First-principles data

Calculations on COS in R3m with RPA@r2SCAN yield a ΔE_f of -0.59 eV per atom. With DFT (LDA), we obtain for Ga7AlTe3Se5 in P3m1 an electron effective mass of 0.09 m_e. Calculations on Ni2SSe2 in R-3m (at 3 GPa) with DFT (LDA) yield an average volume per atom of 14.9 Å³ per atom. Calculations on Ga2Si2O7 in C2/m (uniaxially strained by -2.4% along [001]) with DFT-r2SCAN yield an electron effective mass of 0.40 m_e. Calculations on Kr in Fm-3m (at 6 GPa) with r2SCAN+D3(BJ) yield a threshold energy for strong absorption (10 per micrometer) of 9.504 eV, a reflectance at 589 nm of 5.864 %, a refractive index at a wavelength of 589 nm of 1.639, an extinction coefficient at 589 nm of 0.000, a refractive index at a wavelength of 193 nm of 1.781 and an extinction coefficient at 193 nm of 0.000. As measured, Kr (solid, Fm-3m) at ambient pressure has a refractive index of 1.367 (at 589 nm, 67 K). Calculations on Pd3Pt3Al8 in P2/m with PET-OMat-S (machine-learned potential) (remark: without LO-TO splitting) yield a top zone-centre optical mode of 351 cm-1. Calculations on WRu2Pt in Amm2 ((001)-plane biaxial strain: -2%) with DFT-PBEsol yield an average volume per atom of 14.0 Å³ per atom. With SevenNet-l3i5 (machine-learned potential), we obtain for LaFeO3 in Imma ((001)-plane biaxial strain: +1.6%) a strain energy per atom of 4.873 meV/atom and a direction-averaged in-plane stress σ_ip (positive for tension) of 3.830 GPa. Calculations on CuNCO in Cmcm with rVV10 yield a min. optical phonon freq. at Γ (imag. as negative) of -71.87 cm-1. With MEAM (force field), we obtain for MnFe2Ni in P4/mmm ((001)-plane biaxial strain: +0.8%) a strain energy per atom of 0.624 meV/atom and a direction-averaged in-plane stress σ_ip (positive for tension) of 1.054 GPa. With PET-OMat-S (machine-learned potential), we obtain for PtIr5Al6 in Cmmm a min. optical phonon freq. at Γ (imag. as negative) of 79.29 cm-1. With MACE-MPA-0 (machine-learned potential), we obtain for CaTiAs2O8 in P-3 (remark: doubtful) an arithmetic mean of the Voigt and Reuss shear moduli of 39.70 GPa, a Young's modulus (Voigt–Reuss–Hill average) of 102.5 GPa, a second-order elastic constant C11 of 166.5 GPa, a second-order elastic constant C12 of 95.38 GPa, a second-order elastic constant C13 of 36.37 GPa and a second-order elastic constant C33 of 108.0 GPa. With M06, we obtain for CaGe2O5 in P-1 (-2.25% biaxial strain in the (001) plane) a calculated bandgap of 5.57 eV. With MACE-MPA-0 (machine-learned potential), we obtain for Pb2Sn2CdS5 in R3m (remark: without LO-TO splitting) a top zone-centre optical mode of 232 cm-1. Calculations on Zn2STe in R3m with revM06 yield a calculated bandgap of 2.71 eV. Measurements on ZnS0.5Te0.5 (alloy) find a band gap of 2.36 eV. Calculations on LaTaN2O in Fmmm (uniaxially strained by +3% along [100]) with DFT-PBEsol yield an electron effective mass of 0.34 m_e. Calculations on ZrTi2Se6 in C2/m ((001)-plane biaxial strain: -1%) with r2SCAN+D3(BJ) yield a maximum distance from Se to its first-shell neighbors of 2.675 Å and an out-of-plane strain normal to (001) of 1.151 %. Calculations on PtCo2GeSi2 in Amm2 with DFT-PBEsol yield an electronic density of states near the Fermi level (within about 0.2 eV) of 0.532 states/eV per atom. With DFT-HSE06, we obtain for FePd7 in Fm-3m (+2.25% biaxial strain in the (110) plane) a calculated bandgap of 0.00 eV. Calculations on Mn4CuAgGa2 in Pm with DFT-PBEsol yield an electronic density of states near the Fermi level (within about 0.2 eV) of 0.587 states/eV per atom. Calculations on CdHgZn2Te4 in Cm with HSE06@PBE yield a calculated E_g (direct) of 1.101 eV. Calculations on Zr5CdPb3 in P63/mcm ((0001)-plane biaxial strain: +0.5%) with MACE-MPA-0 (machine-learned potential) yield an average volume per atom of 23.3 Å³ per atom. With rev-vdW-DF2, we obtain for VSeTe in P3m1 an electronic density of states near the Fermi level (within about 0.2 eV) of 0.701 states/eV per atom, a spin polarization near the Fermi level of 9.18 % and a largest atomic spin magnetic moment of 1.019 Bohr magnetons. With DFT-r2SCAN, we obtain for CdMgZn3O5 in P1 (uniaxially strained by -2.4% along [010]) an average volume per atom of 12.6 Å³ per atom. Calculations on Cs2InBiI6 in R-3 with DFT-HSE06 yield a calculated bandgap of 1.34 eV. With DFT-PBEsol, we obtain for Cr4Zn2CS in P-3m1 (remark: not the ground state) a density ρ of 6.882 g/cc, a mean nearest-neighbor separation of 2.240 Å, a unit cell dimension a of 2.778 Å, a c lattice constant of 13.82 Å and a mean bond length between the S site and its 6 nearest neighbours of 2.300 Å. With DFT (LDA), we obtain for HfTa2S2Se4 in P3m1 ((0001)-plane biaxial strain: +1.5%) an electronic density of states near the Fermi level (within about 0.2 eV) of 0.655 states/eV per atom. With rVV10, we obtain for C6H6IN in P21/m (remark: doubtful) an electron effective mass of 4.33 m_e. With DFT-r2SCAN, we obtain for LuAuSi in P-6m2 an electronic density of states near the Fermi level (within about 0.2 eV) of 0.215 states/eV per atom. With DFT-PBEsol, we obtain for Gd2Ni8SnGe in Immm an average volume per atom of 14.3 Å³ per atom. With SevenNet-0 (machine-learned potential), we obtain for Ba3HfZr2Sb6 in C2/m an arithmetic mean of the Voigt and Reuss shear moduli of 15.56 GPa, a Young's modulus (Voigt–Reuss–Hill average) of 42.26 GPa, a Poisson's ratio (Hill) of 0.358, an aggregate compressional wave velocity V_P of 3.355 km/s, a transverse sound velocity v_t of the polycrystalline aggregate of 1.576 km/s and a Debye temperature from elastic wave velocities of 164.3 K. Calculations on rhombohedral BiAlO3 ((10-10)-plane biaxial strain: -1%) with MACE-MPA-0 (machine-learned potential) yield an average volume per atom of 11.5 Å³ per atom.